First-principles data

1. CdNa2O2 [#60]: r2SCAN total magnetic moment per atom 0.00 μB/atom
2. KGeBrCl2 [#11]: r²SCAN+rVV10 total magnetic moment per atom 0.00 μB/atom
3. CdRb10Br12F48 [#89]: r²SCAN+rVV10 total magnetic moment per atom 0.00 μB/atom
4. K2RbP [#225]: r²SCAN+rVV10 total magnetic moment per atom 0.00 μB/atom
5. SrLiH2F [#164]: r2SCAN total magnetic moment per atom 0.00 μB/atom
6. PdIrLu2 [#225]: PBEsol total magnetic moment per atom 0.00 μB/atom
7. NiLi2F4 [#139]: r2SCAN total magnetic moment per atom 0.00 μB/atom
8. Li2B2O5 [#18]: r²SCAN+rVV10 total magnetic moment per atom 0.00 μB/atom